Crystal & Space group & Method & Result \\
\hline
triclinic Co$_6$F$_{11}$O & P1, no. 1 & r2SCAN+U & avg. Bader vol. (Co) 9.0 Å³; avg. Bader vol. (O) 13.2 Å³; avg. Bader vol. (F) 12.7 Å³ \\
MnCoP2 & Pmc21 & DFT-r2SCAN & avg. Bader vol. (Mn) 9.2 Å³; avg. Bader vol. (Co) 9.6 Å³; avg. Bader vol. (P) 14.0 Å³ \\
orthorhombic Ge$_2$Ir$_3$ & Cmcm, no. 63 & DFT-r2SCAN & avg. Bader vol. (Ir) 17.3 Å³; avg. Bader vol. (Ge) 11.3 Å³ \\
orthorhombic AlSrZn$_2$ & Cmcm, no. 63 & DFT-r2SCAN & avg. Bader vol. (Sr) 20.7 Å³; avg. Bader vol. (Zn) 25.7 Å³; avg. Bader vol. (Al) 17.1 Å³ \\
CsCl-type CuGd & - & DFT-r2SCAN & avg. Bader vol. (Gd) 19.2 Å³; avg. Bader vol. (Cu) 23.3 Å³ \\
Ru(TeO3)2 & P21/c & DFT-r2SCAN & avg. Bader vol. (Ru) 10.5 Å³; avg. Bader vol. (Te) 20.5 Å³; avg. Bader vol. (O) 15.6 Å³ \\
C4H12N2O8SeU & No. 12 & r2SCAN+rVV10 & avg. Bader vol. (N) 6.4 Å³; avg. Bader vol. (H) 6.0 Å³; avg. Bader vol. (U) 14.7 Å³; avg. Bader vol. (C) 9.4 Å³; avg. Bader vol. (O) 16.5 Å³; avg. Bader vol. (Se) 18.5 Å³ \\
BaMnAgAs2 & I-4m2 & DFT-r2SCAN & avg. Bader vol. (Ba) 27.5 Å³; avg. Bader vol. (Mn) 14.3 Å³; avg. Bader vol. (Ag) 20.3 Å³; avg. Bader vol. (As) 28.5 Å³ \\
orthorhombic Mg$_2$O$_3$Zn & Cmc2$_1$, no. 36 & DFT-r2SCAN & avg. Bader vol. (Mg) 5.0 Å³; avg. Bader vol. (Zn) 10.8 Å³; avg. Bader vol. (O) 16.7 Å³ \\
rhombohedral C$_{12}$H$_{24}$B$_2$F$_8$GdNa$_5$O$_{21}$ & R32, no. 155 & r2SCAN+rVV10 & avg. Bader vol. (F) 15.5 Å³ \\
monoclinic Ca$_2$Li$_4$MgN$_6$Si$_2$ & C2/m, no. 12 & DFT-r2SCAN & avg. Bader vol. (Li) 3.1 Å³; avg. Bader vol. (Ca) 11.5 Å³; avg. Bader vol. (Mg) 5.5 Å³; avg. Bader vol. (Si) 3.5 Å³; avg. Bader vol. (N) 18.7 Å³ \\
tetragonal Fe$_4$Ga$_8$Zr & I4/mmm, no. 139 & DFT-r2SCAN & avg. Bader vol. (Zr) 15.4 Å³; avg. Bader vol. (Fe) 12.6 Å³; avg. Bader vol. (Ga) 15.0 Å³ \\
monoclinic AgSbSe$_2$ & C2/c, no. 15 & r2SCAN+rVV10 & avg. Bader vol. (Ag) 20.5 Å³; avg. Bader vol. (Sb) 23.9 Å³; avg. Bader vol. (Se) 27.1 Å³ \\
monoclinic AgBi$_3$Li$_2$Se$_6$ & C2/m, no. 12 & DFT-r2SCAN & avg. Bader vol. (Li) 4.2 Å³; avg. Bader vol. (Ag) 20.0 Å³; avg. Bader vol. (Bi) 23.4 Å³; avg. Bader vol. (Se) 32.7 Å³ \\
orthorhombic CuPdTi$_4$ & Cmmm, no. 65 & DFT-r2SCAN & avg. Bader vol. (Ti) 13.1 Å³; avg. Bader vol. (Pd) 21.9 Å³; avg. Bader vol. (Cu) 17.2 Å³ \\
monoclinic H$_4$Na$_2$O$_4$Zn & P2$_1$/c, no. 14 & DFT-r2SCAN & avg. Bader vol. (Na) 8.2 Å³; avg. Bader vol. (Zn) 11.2 Å³; avg. Bader vol. (O) 17.0 Å³; avg. Bader vol. (H) 2.3 Å³ \\
rhombohedral AsPSnZn & R3m, no. 160 & DFT-r2SCAN & avg. Bader vol. (Zn) 15.6 Å³; avg. Bader vol. (Sn) 23.3 Å³; avg. Bader vol. (As) 29.5 Å³; avg. Bader vol. (P) 27.4 Å³ \\
tetragonal Al$_2$GaTi$_2$ & P4/m, no. 83 & DFT-r2SCAN & avg. Bader vol. (Ti) 12.3 Å³; avg. Bader vol. (Ga) 20.3 Å³; avg. Bader vol. (Al) 16.8 Å³ \\
tetragonal Br$_2$Cs$_2$F$_4$Ir & I4/mmm, no. 139 & r2SCAN+rVV10 & avg. Bader vol. (Cs) 35.3 Å³; avg. Bader vol. (Ir) 13.1 Å³; avg. Bader vol. (Br) 33.5 Å³; avg. Bader vol. (F) 15.5 Å³ \\
monoclinic Al$_2$Ba$_2$Ga & C2/m, no. 12 & DFT-r2SCAN & avg. Bader vol. (Ba) 32.0 Å³; avg. Bader vol. (Ga) 36.8 Å³; avg. Bader vol. (Al) 31.3 Å³ \\
monoclinic AgNiS$_3$Ti & P2$_1$/m, no. 11 & DFT-r2SCAN & avg. Bader vol. (Ag) 19.5 Å³; avg. Bader vol. (Ni) 11.5 Å³; avg. Bader vol. (Ti) 8.9 Å³; avg. Bader vol. (S) 22.6 Å³ \\
monoclinic Th(NO$_3$)$_2$(OH)$_2$·2H$_2$O & C2/c, no. 15 & r2SCAN+rVV10 & avg. Bader vol. (Th) 17.1 Å³; avg. Bader vol. (N) 5.4 Å³; avg. Bader vol. (H) 1.7 Å³; avg. Bader vol. (O) 14.0 Å³ \\
hexagonal Al$_3$FeNb$_2$ & P6$_3$/mmc, no. 194 & DFT-r2SCAN & avg. Bader vol. (Nb) 17.1 Å³; avg. Bader vol. (Fe) 21.3 Å³; avg. Bader vol. (Al) 11.7 Å³ \\
rhombohedral AgK$_4$Pu$_3$Se$_8$ & R$\bar{3}$m, no. 166 & r2SCAN+rVV10 & avg. Bader vol. (K) 21.3 Å³; avg. Bader vol. (Ag) 20.5 Å³; avg. Bader vol. (Pu) 20.7 Å³; avg. Bader vol. (Se) 36.6 Å³ \\